Computed values

Crystal  Symmetry  Case  observed  Method  Remark  Computed Eg^dir [eV]
orthorhombic Cd₃Se₂Te (110) surface  Cmc2₁  4.3 Å slab  -  PBEsol  -  2.207
orthorhombic TiSiO₄  Cmmm  -  -  HSEsol  -  2.600
rock-salt SnSe  -  -  SnSe (Pnma): smallest direct gap 1.3 eV (bulk)  HSE03  doubtful: the gap is so narrow that the bands may be crossed or inverted  0.028
trigonal Hg₂SSe (112̄0) surface  P3m1  4.3 Å slab  -  PBEsol  -  1.423
Y2O3  R-3c  -  Y2O3 (Ia-3): band gap 5.6 eV (approximate value)  PBE  -  4.633
HfSSe  P3m1  sheet, 1 layer  -  HSE06@PBE  -  2.588
monoclinic TaReS₄ (tantalum rhenium sulfide)  Pm  freestanding sheet, 3-layer-thick film  -  HSEsol  -  1.900
trigonal ScGe₂SbSe₅  P3m1  -  -  HSE06  -  0.991